First-principles data

Q: What does PBEsol + Boltzmann transport with a constant mean free path give for Pt5La (space group P6/mmm) (structure optimized with r2SCAN) (remark: the same calculation in r2SCAN missed its lab check; so anisotropic that a polycrystal's value can lie far from the mean)?
A: The apparent charge-carrier density from the modulus of the mean Hall constant at 295 K is 5.45 ×10²² cm⁻³ and the Hall mobility μ_H at 295 K per nanometer of mean free path is 1.09 cm²/Vs.

Task: estimate the LAK + Boltzmann transport with a constant mean free path result for zirconium digermanide (space group Cmcm) (crystal structure from r2SCAN, cell edges c, a, b in order of increasing length) (remark: the same calculation in r2SCAN missed its lab check; so anisotropic that a polycrystal's value can lie far from the mean).
Answer: apparent charge-carrier density from the modulus of the mean Hall constant at 295 K 0.273 ×10²² cm⁻³ and Hall mobility μ_H at 295 K per nanometer of mean free path 9.28 cm²/Vs

Q: What does HSE06 + Boltzmann transport with a constant mean free path give for NiNbTe5 (space group Cmcm) (relaxed using the r2SCAN functional, a the shortest axis and c the longest) (remark: the same calculation in r2SCAN missed its lab check; without dispersion, so weakly bound layers or chains may lie too far apart; so anisotropic that a polycrystal's value can lie far from the mean)?
A: The apparent charge-carrier density from the modulus of the mean Hall constant at 295 K is 0.649 ×10²² cm⁻³ and the Hall mobility μ_H at 295 K per nanometer of mean free path is 2.50 cm²/Vs.

Q: What does HSE06 + Boltzmann transport with a constant mean free path give for GaLa3 (space group Pm-3m) (structure optimized with r2SCAN) (remark: the same calculation in r2SCAN missed its lab check; the lattice has imaginary phonons at 295 K in one or more functionals)?
A: The apparent charge-carrier density from the modulus of the mean Hall constant at 295 K is 7.43 ×10²² cm⁻³ and the Hall mobility μ_H at 295 K per nanometer of mean free path is 0.751 cm²/Vs.

Task: estimate the PBEsol + Boltzmann transport with a constant mean free path result for HfCo3B2 (space group P6/mmm) (r2SCAN structure) (remark: the same calculation in r2SCAN missed its lab check; the lattice has imaginary phonons at 295 K in one or more functionals; so anisotropic that a polycrystal's value can lie far from the mean).
Answer: apparent charge-carrier density from the modulus of the mean Hall constant at 295 K 11.6 ×10²² cm⁻³ and Hall mobility μ_H at 295 K per nanometer of mean free path 0.463 cm²/Vs

Task: estimate the r²SCAN + Boltzmann transport with a constant mean free path result for cubic BiAuCa (structure optimized with r2SCAN) (remark: this method missed its lab check; without dispersion, so weakly bound layers or chains may lie too far apart).
Answer: apparent charge-carrier density from the modulus of the mean Hall constant at 295 K 0.0897 ×10²² cm⁻³ and Hall mobility μ_H at 295 K per nanometer of mean free path 7.30 cm²/Vs

Task: estimate the r²SCAN + Boltzmann transport with a constant mean free path result for Zr3Ga5 (space group Cmcm) (r2SCAN structure, axes b < a < c) (remark: this method missed its lab check).
Answer: apparent charge-carrier density from the modulus of the mean Hall constant at 295 K 1.01 ×10²² cm⁻³ and Hall mobility μ_H at 295 K per nanometer of mean free path 2.70 cm²/Vs

Q: What does r²SCAN+SOC + Boltzmann transport with a constant mean free path give for Ni12YB6 (space group R-3m) (structure optimized with r2SCAN) (remark: the same calculation in r2SCAN missed its lab check)?
A: The apparent charge-carrier density from the modulus of the mean Hall constant at 295 K is 20.1 ×10²² cm⁻³ and the Hall mobility μ_H at 295 K per nanometer of mean free path is 0.223 cm²/Vs.

Task: estimate the r²SCAN + Boltzmann transport with a constant mean free path result for L12 SnPd3 (structure optimized with r2SCAN) (remark: this method missed its lab check).
Answer: apparent charge-carrier density from the modulus of the mean Hall constant at 295 K 0.137 ×10²² cm⁻³ and Hall mobility μ_H at 295 K per nanometer of mean free path 10.0 cm²/Vs

Q: What does LAK + Boltzmann transport with a constant mean free path give for TaIrSi (space group Pnma) (r2SCAN structure, axes b < a < c) (remark: the same calculation in r2SCAN missed its lab check)?
A: The apparent charge-carrier density from the modulus of the mean Hall constant at 295 K is 1.89 ×10²² cm⁻³ and the Hall mobility μ_H at 295 K per nanometer of mean free path is 0.693 cm²/Vs.

Task: estimate the LAK + Boltzmann transport with a constant mean free path result for AuSb2 (space group Pa-3) (r2SCAN structure) (remark: the same calculation in r2SCAN missed its lab check).
Answer: apparent charge-carrier density from the modulus of the mean Hall constant at 295 K 5.79 ×10²² cm⁻³ and Hall mobility μ_H at 295 K per nanometer of mean free path 0.647 cm²/Vs

Q: What does PBEsol + Boltzmann transport with a constant mean free path give for Sn2Hg2Sr (space group C2/m) (r2SCAN-relaxed structure, b < c < a) (remark: the same calculation in r2SCAN missed its lab check)?
A: The apparent charge-carrier density from the modulus of the mean Hall constant at 295 K is 1.16 ×10²² cm⁻³ and the Hall mobility μ_H at 295 K per nanometer of mean free path is 1.41 cm²/Vs.

Q: What does PBEsol + Boltzmann transport with a constant mean free path give for ZnNi3La3 (space group Cmcm) (relaxed using the r2SCAN functional, a the shortest axis and c the longest) (remark: the same calculation in r2SCAN missed its lab check)?
A: The apparent charge-carrier density from the modulus of the mean Hall constant at 295 K is 3.04 ×10²² cm⁻³ and the Hall mobility μ_H at 295 K per nanometer of mean free path is 1.04 cm²/Vs.

Task: estimate the HSE06 + Boltzmann transport with a constant mean free path result for scandium digermanide (space group Cmcm) (crystal structure from r2SCAN, cell edges c, a, b in order of increasing length) (remark: the same calculation in r2SCAN missed its lab check; so anisotropic that a polycrystal's value can lie far from the mean).
Answer: apparent charge-carrier density from the modulus of the mean Hall constant at 295 K 3.14 ×10²² cm⁻³ and Hall mobility μ_H at 295 K per nanometer of mean free path 1.55 cm²/Vs

Q: What does PBEsol + Boltzmann transport with a constant mean free path give for tetragonal Nb4N3 (structure optimized with r2SCAN) (remark: the same calculation in r2SCAN missed its lab check)?
A: The apparent charge-carrier density from the modulus of the mean Hall constant at 295 K is 13.0 ×10²² cm⁻³ and the Hall mobility μ_H at 295 K per nanometer of mean free path is 0.466 cm²/Vs.

Task: estimate the PBEsol + Boltzmann transport with a constant mean free path result for Al2IrLi (space group Fm-3m) (structure optimized with r2SCAN) (remark: the same calculation in r2SCAN missed its lab check).
Answer: apparent charge-carrier density from the modulus of the mean Hall constant at 295 K 14.6 ×10²² cm⁻³ and Hall mobility μ_H at 295 K per nanometer of mean free path 0.507 cm²/Vs